Task: estimate the r2SCAN+rVV10 result for a two-dimensional crystal of CrSBr [Pmmn] (2-layer).
Answer: highest spin moment of any atom 3.013 μB

Q: What does optB88-vdW give for Pt2GeSi (100) [Pmn2_1] (slab thickness = 7.3 Å) (remark: doubtful: it includes the strain energy of another functional's geometry)?
A: The surface formation energy is 1.40 J m⁻².

Q: What does r2SCAN+D3(BJ) give for Nb_Ta (8-fold site) in Ta2Se [P4/nmm] (1/16 substitution)?
A: The substitution energy E_sub is -0.29 eV.

Q: What does PBEsol give for TiTaSi4 (110) [F222] (slab thickness = 6.3 Å) (remark: doubtful: it includes the strain energy of another functional's geometry)?
A: The surface formation energy is 2.80 J m⁻².

Task: estimate the PBEsol result for PbSn3O8 [Cmmm] (remark: without LO-TO splitting).
Answer: highest-frequency Γ mode without LO–TO splitting 711 1/cm

Task: estimate the PBEsol result for Heusler MnRh2Sn (110) (slab thickness = 6.6 Å).
Answer: surface formation energy 1.64 J m⁻²

Task: estimate the PET-MAD-S 1.6+D3(BJ) (machine-learned potential) result for NaLiCl2 [P4/mmm] (remark: doubtful: the cell and its end members may not have kept one structure).
Answer: energy relative to the composition-weighted average of NaCl and LiCl in their Fm-3m forms 35.00 meV atom⁻¹

Task: estimate the PBE result for H_i (q = 0) in B1 CdO (cell size N_atoms = 32).
Answer: calculated HOMO-LUMO energy gap ΔE_HL 0.000 eV

Task: estimate the r2SCAN+D3(BJ) result for N_i (q = 0) in SiGe2N4 [I-42d] (cell size N_atoms = 28).
Answer: net spin magnetic moment per cell 1 μB and highest spin moment of any atom 0.355 μB

Task: estimate the PET-OMat-S (machine-learned potential) result for Li2TaNbO6 [R3].
Answer: energy relative to the composition-weighted average of LiTaO3 and LiNbO3 in their R3c forms 2.717 meV atom⁻¹

Q: What does r2SCAN+rVV10 give for CoRhAl2 (110) [P4/mmm] (slab thickness = 6.2 Å) (remark: doubtful)?
A: The E_vac − E_F is 4.92 eV.

Task: estimate the PBEsol+U result for V_Zn (q = 0) in ZnCdTi2O6 [R3] (cell size N_atoms = 40).
Answer: net spin magnetic moment per cell 1.958 μB and highest spin moment of any atom 0.115 μB

Task: estimate the PBEsol result for Ta substituting for Nb in NbSF2 [P4/mmm] (12.5% Ta).
Answer: density of electronic states g(E) within roughly 0.4 eV on either side of the Fermi level 0.452 states/eV per atom

Q: What does PBEsol give for Zn3CdO4 [Pm-3m] (remark: doubtful: the cell and its end members may not have kept one structure)?
A: The energy relative to the composition-weighted average of CdO and ZnO in their Fm-3m forms is 90.31 meV atom⁻¹.

Task: estimate the r2SCAN+rVV10 result for MoSSe [P6_3mc].
Answer: orientationally averaged effective hole mass (harmonic average) 0.744 m_e

Task: estimate the PBE+D3(BJ) result for the (010) surface of Li2GaAlO4 [C2/m] (7.1 Å film) (remark: doubtful: it includes the strain energy of another functional's geometry).
Answer: surface formation energy 2.17 J m⁻²